Crystal & Symmetry & Case & Functional & Remark & Result \\
\hline
(Al, Mo) co-doped TiO2 in the α-PbO2 structure (2 Al and 1 Mo on Ti sites per 8 f.u.) & - & fully optimized lattice, most stable atomic arrangement found & DFT-LDA & the same calculation in r2SCAN+rVV10 missed its lab check; these methods wrongly put other TiO2 phases below rutile; the α-PbO2-type cell's phonons weren't tested & total energy referenced to the rutile polymorph -46.3 meV per formula unit \\
amorphous In2O3 & - & In atom (bonded to 5 O; to 6 O without the defect; 2.46 Å from the defect) at an O vacancy (charge 0; the missing O was bonded to 4 In; nearest metals In at 2.0 Å, In at 2.2 Å, In at 2.5 Å, In at 2.5 Å and In at 3.4 Å) & r²SCAN & such values missed their lab check, which had only other elements; a learned potential made the glass; it may ionize in a larger cell & ¹¹⁵In C_Q 206 MHz; EFG asymmetry parameter η 0.60 \\
Ni2Al3 & P-3m1 & D513 structure, in shear on (0001) along [-12-10], other stresses relaxed & r²SCAN & the indices depend on the axes' setting, which may be turned 180° about c from the usual one & length of the most stretched Al–Al bond at 0% shear strain 2.723 Å; length of the most stretched Al–Al bond at 1.4% shear strain 2.741 Å; length of the most stretched Al–Al bond at 3.5% shear strain 2.769 Å; length of the most stretched Al–Al bond at 7% shear strain 2.822 Å; length of the most stretched Al–Al bond at 10.5% shear strain 2.883 Å; length of the most stretched Al–Al bond at 14% shear strain 2.958 Å \\
monoclinic (P21/c) Hf0.75Zr0.25O2 with Sc on 12.5% of the cation sites and compensating vacancies on 3.12% of the O sites & - & stress-free, one quasi-random Hf21Zr7Sc4O62 cell & r2SCAN+rVV10 & not checked against measurements & ⟨ε∞⟩ 4.57 \\
ZrO2 in space group Pca2₁ (No. 29) & - & +2% biaxially strained (011) film, homogeneous polarization reversal along the T-phase path & HSE06 on r2SCAN+rVV10 geometries & not checked against measurements & ΔEsw (switching barrier) 41.9 meV per formula unit \\
AlMo3 & Pm-3n, #223 & Cd_Mo & r²SCAN & - & net Bader charge of cadmium -0.43 e; magnetic moment on the Cd atom 0 μ_B; V_rel 5.7 Å^3; shortest cadmium-molybdenum distance 2.62 Å; shortest cadmium-aluminum distance 2.77 Å \\
clean NiSi(010) slab (Miller indices referred to the Pnma cell with b shortest) & - & surface Ni atom (bonded to 4 Si, and to 2 C of the adsorbate; 0.1 Å above the adsorbate-free surface's top heavy atom) beside intact adsorbed RuCp2, θ = 0.89 nm⁻² & r2SCAN+rVV10 & the thin slab distorts; the surface is metastable, as it has a lower form; partly dissociated, with a bond stretched by over 18% & length of the shortest nickel–silicon bond 2.22 Å; length of the longest nickel–silicon bond 2.34 Å; shortest Ni–C bond length to the adsorbate 2.31 Å; longest Ni–C(ads) bond length 2.36 Å \\
wet-etch step in which H3PO4 in water breaks the Ge-O bond of Ge(OH)F2-OSiH3 (cluster model of the oxide formed on SiGe) & - & microsolvated by 3 extra waters, 1 mol/L etchant, associative route & ωB97M-V/SMD//B3LYP-D4 & this method missed its lab check; the change with temperature is unreliable & ΔG‡(80 °C, largest rise from reactants or any earlier minimum, incl. off-path) 36.9 kJ/mol; log₁₀(k_TST/s⁻¹) per bond (80 °C, [etchant] = 1 M) 7.4; ΔG‡(160 °C, largest rise from reactants or any earlier minimum, incl. off-path) 45.3 kJ/mol; log₁₀(k_TST/s⁻¹) per bond (160 °C, [etchant] = 1 M) 7.5 \\
gaseous BMe(OMe) & - & name: methoxo(methyl)boron & binary-encounter-Bethe (BEB) theory on G0W0 levels//ωB97X-D3(BJ) & not checked against measurements & total electron impact ionisation cross-section at 8 eV 0.0539 Å²; total electron impact ionisation cross-section at 10 eV 0.324 Å²; total electron impact ionisation cross-section at 12 eV 0.564 Å²; total electron impact ionisation cross-section at 15 eV 1.35 Å²; total electron impact ionisation cross-section at 20 eV 3.45 Å²; total electron impact ionisation cross-section at 30 eV 6.63 Å² \\
intermediate of the gas-phase ligand exchange Ir(acac)(CO)2 + GeH4 → IrH(CO)2 + GeH3OC(CH3)(CHC(CH3)(O)) & - & singlet, whose only reacting bonds are the old Ir-O and the new Ir-H, off the path; acac: acetylacetonate & ωB97X-D3(BJ) & - & distance between the Ir and O atoms whose bond is broken in the reaction 2.07 Å; MBO of the Ir–O bond that breaks in the reaction 0.74; distance between the Ge and H atoms whose bond is broken in the reaction 2.80 Å; MBO of the Ge–H bond that breaks in the reaction 0.05; iridium–hydrogen distance for the bond that the reaction forms 1.58 Å; Mayer bond order (MBO) of the Ir–H bond created during the reaction 0.86 \\
O interstitial near the interfaces of a HfO2/SiO2/Si(001) gate stack & - & 1.9 Å into the amorphous HfO2 from interface 2, the first interface of SiO2 with HfO2, bonded to 2 Hf + 1 O at charge 0, bonded to 3 Hf at charge -2 & HSE & one site in one model; one charge is only metastable; this method missed its lab check; includes rebonding & mass-weighted distortion ΔQ (0/-2) 16.1 amu^½ Å \\
In-doped (11-22)[1-100] symmetric tilt GB in hcp Ru & - & solute coverage of one atom per 0.95 nm² & GGA-PBEsol & only its sign in r2SCAN was checked against measurements & Rice-Wang strengthening energy per solute atom (positive = strengthening, negative = embrittling), solute in its most stable site on either fracture surface -2.23 eV \\
zinc-blende SeZn & - & H_i–Li_Zn center, charge 0, atom: Se with 1 H at 1.47 Å and 3 Zn at 2.52 Å, 1.5 Å from the defect & HSE06 ΔSCF on r2SCAN geometries & such values missed their lab check, which had only other elements & Se 3d core-level shift (CLS) referenced to the ideal bulk crystal 1.12 eV \\
H-covered ZrN(100) at a coverage of 28.6 H atoms/nm², starting from the clean surface & - & periodic surface cell, 0.84 nm² in area & rev-vdW-DF2//r2SCAN+rVV10 & a rebuilt layer, which a real surface needn't reach & Φ 3.79 eV; work function change upon surface modification 1.07 eV \\
monoclinic HfO2 & P21/c, #14 & Nb_Hf–In_Hf center, energetically preferred configuration in each charge state & HSE & the supercell may bias an open shell's anisotropy; not checked against measurements & ΔEf (q = +1, EF = E_VBM) at a hydrostatic volume change ΔV/V0 = -1.5% -10 meV; ΔEf (q = +1, EF = E_VBM) at a hydrostatic volume change ΔV/V0 = +1.5% -8 meV; change in defect formation energy at -2% biaxial strain in the (001) plane for charge state +1, with the Fermi level at the VBM -155 meV; change in defect formation energy at +2% biaxial strain in the (001) plane for charge state +1, with the Fermi level at the VBM 44 meV; ΔE^f (q = +1, EF = Ev, σ ∥ [100], ε = -1%) -27 meV; ΔE^f (q = +1, EF = Ev, σ ∥ [100], ε = +1%) 21 meV \\
cubic InP & F-43m, #216 & O_P–O_P center, charge state 0, C_2v symmetry & HSE06 at r2SCAN's lattice & - & mean bond length d_O–In from the second O of the defect pair to its 3 nearest In atoms (64-atom host supercell, 1×1×1 k-mesh) 2.214 Å; mean O–In distance (one O of the defect pair to 3 In neighbours, 64-site cell, 1 k-point) 2.204 Å \\
AlI3* → AlI2* + I* step on Al-terminated Al3Ta(110) at a N(CH3)2 precoverage of 3.6 nm⁻² & - & slab area 1.4 × 10⁻¹⁴ cm² per cell & RPBE//rev-vdW-DF2 & the layer rearranges into a higher form than its reference, and a lower one may exist; it may split as it lands; no saddle, and the path may rise further; the reactant is unbound in this method, so this means little & energy of the highest point on the proposed path relative to the adsorbed reactant 0.95 eV \\
wurtzite GaN & P63mc, #186 & F_i–Si_Ga center, charge 0, Cs symmetry, local vibrational mode: the 2nd highest of 10 found about its light atoms & r²SCAN & further local modes may be missing & harm. freq. 792 cm^-1 \\
an extra Fe atom in amorphous InGaZnO4 & - & charge +3, Fermi level at mid-gap, mean over cells' lowest sites & r²SCAN & not checked against measurements; a learned potential made the glass & E_sol vs. bulk Fe -2.58 eV; formation energy with μ_Fe set to the energy of an isolated Fe atom -7.21 eV \\
adsorbate-free Pt (111) facet & - & surface Pt atom (bonded to H and 9 Pt; 0.1 Å above the adsorbate-free surface's top heavy atom) beside the adsorbed product of the step OH* → O* + H* (earlier: OH is adsorbed alone), θ = 0.94 nm⁻² & RPBE ΔSCF on r2SCAN+rVV10 geometries & the program warned about the relaxation's electronic state; the product may have lower forms & Pt 4f7/2 core-level binding energy (CLBE, Fermi-level reference, aligned to one measured peak) 71.52 eV; Pt 4f7/2 core-level shift with respect to the substrate line 0.46 eV \\
bulk diffusion of P in fcc Rh & - & - & RPBE & the same calculation in r2SCAN missed its lab check & total activation energy for diffusion 1.89 eV \\
amorphous Ga-Zn oxide (Ga:Zn = 1:1) & - & Ga atom (bonded to 4 O; 2.36 Å from the defect) at an O vacancy holding two H (charge +2; as one H on metal and a hydroxyl; the missing O was bonded to 2 Ga and 1 Zn; nearest metals Zn at 1.7 Å, Ga at 1.8 Å, Ga at 3.0 Å, Ga at 3.1 Å and Ga at 3.6 Å) & HSE06 on r2SCAN geometries & such values missed their lab check; a learned potential made the glass; includes a lasting rearrangement of the glass & ⁷¹Ga quadrupolar coupling constant C_Q 19.0 MHz \\
α-cristobalite SiO2(101) with 4.9 single silanols per nm² & - & band of the O-H stretch of weakly hydrogen-bonded OH bonded to Hf and Si (one mode per cell) at the reacting site after the step Hf-O-H* + AlMe3 → Hf-O-AlMe2* + CH4 (earlier: HfCl4 binds at O-H and loses Cl as HCl, then H2O replaces the grafted group's Cl with OH, releasing HCl (three times)), 1.6 nm² cell & rev-vdW-DF2 & not checked against measurements; the product may have lower forms & IR intensity per cell with the field normal to the surface 0.6 km/mol \\
AlRu & Pm-3m, #221 & randomly placed Mg atoms on Ru sites, concentration 12% on the ruthenium sublattice, 6.1 per 100 sites overall, frozen ions, orientationally averaged & LDA + Kubo-Greenwood on PBEsol geometries & - & electrical resistivity in the T → 0 limit 57.7 μΩ·cm; residual resistivity per unit defect concentration 9.4 μΩ cm per % of sites \\
amorphous In-Zn oxide (In:Zn = 1:3) & - & In atom (bonded to 6 O; 2.66 Å from the defect) at an O vacancy holding one H (charge -1; as H on metal; the missing O was bonded to 1 In and 3 Zn; nearest metals Zn at 1.3 Å, In at 2.0 Å, Zn at 2.1 Å, Zn at 2.3 Å and Zn at 3.1 Å) & LAK on r2SCAN geometries & such values missed their lab check, which had only other elements; a learned potential made the glass; it may ionize in a larger cell; metals trap two of the electrons, and in HSE06 such forms are almost never as stable as charge +1 & ¹¹⁵In C_Q -246 MHz \\
a 6-layer stack of WSe2 in AbA BcB CaC BcB AbA BcB stacking & - & sites lettered from the bottom, anions in capitals & HSE06 on r2SCAN+rVV10 geometries & not checked against measurements & fraction of the VBM probability density in layer 6 from the bottom 1 %; energy of the conduction band bottom at 0.56 of the Γ-to-K line with the top-side vacuum level set to zero -3.608 eV; fraction of the CBM probability density in layer 1 from the bottom 5 %; fraction of the CBM probability density in layer 2 from the bottom 12 %; fraction of the CBM probability density in layer 3 from the bottom 17 %; fraction of the CBM probability density in layer 4 from the bottom 27 % \\
SiH3CH3 adsorbed on the Si-terminated C54-TiSi2(111) surface precovered with 8.8 Si atoms/nm² & - & slab area 1.36 × 10⁻¹⁴ cm² per cell & rev-vdW-DF2 & this method missed its lab check on clean surfaces & chemisorption or physisorption energy (negative if bound) -0.30 eV \\
Cl-covered GaAs(110) at a coverage of 3.0 Cl atoms/nm², starting from the clean surface & - & removal of one surface atom as GaCl3(g), periodic surface cell, 1.35 nm² in area & RPBE//r2SCAN+rVV10 & not checked against measurements; a rebuilt layer, which a real surface needn't reach; an upper bound & removal energy at the easiest site found, with any ligands taken from the surface 2.80 eV \\
bare 4H-SiC(11-20) & - & C atom (in C2H5S; bonded to 2 H, C and S) of reacted EtSH (split into C2H5S (on Si) and H (on C)), coverage 0.93 per nm² & r2SCAN+rVV10 & other products may be lower & length of the shortest carbon–hydrogen bond 1.09 Å; length of the longest carbon–hydrogen bond 1.10 Å; carbon–carbon bond length 1.52 Å; d_C-S 1.83 Å; vertical offset Δz from the highest non-H atom of the pre-adsorption surface 2.3 Å \\
ordered In0.5Ga0.5As & - & recoiling In atom, [0.59 -0.24 1] kick in CuAu-ordered zinc blende, 144-atom cell, T = 0 K, struck atom bonded to 4 As, 47° from the nearest bond, line passing 1.1 Å from the As atom 4.7 Å ahead & r2SCAN molecular dynamics & not checked against measurements; from the kinematics of one head-on collision with a free atom & E_min of Xe ions to transfer Ed (any surviving defect) 12.6 eV; E_min of electrons to transfer Ed (any surviving defect) 453 keV \\
Al3Nb & I4/mmm, #139 & vacancy-mediated migration of nickel, replacing aluminum, with an aluminum-site vacancy as its partner & r²SCAN & not checked against measurements; activation energies built on it missed their lab check & in-plane migration barrier, (001) plane 1.76 eV; upper bound on the migration barrier for three-dimensional diffusion 1.85 eV; highest saddle-point energy for solute jumps, relative to the most stable solute–vacancy pair 1.76 eV \\
a-SiO2/a-InGaZnO4 stack (model 2) & - & In atom (bonded to 4 O at 2.07 to 2.25 Å and 1 N at 2.09 Å; bonded to the added N; 1.6 Å into the amorphous InGaZnO4 from the interface) at an O vacancy with 2 N in place of 2 O beside it (charge 0; 1.3 Å into the amorphous InGaZnO4 from the interface) in a stack & PBEsol ΔSCF on HSE06 geometries & atoms' shifts narrowly missed their lab check; one small model of the interface; includes a wider rearrangement of the stack; atoms move off their sites & In 3d binding energy shift with respect to the same atom without the defect 0.18 eV; initial-state part of the defect-induced In 3d BE shift (same atom, with vs. without the defect) 0.28 eV; contribution of final-state screening to the indium 3d XPS shift compared with the same atom without the defect -0.10 eV \\